Calculated properties

[WC] Y₈Bi₂Te₃S₃ in #12: near-Fermi-level density of states (DOS, window half-width ≈ 0.4 eV) = 0.418 states/eV per atom
[HSE06] ZnSiO3 in Ibam: calculated widest gap in the density of states around E_F = 5.409 eV, calculated HOMO-LUMO gap = 5.409 eV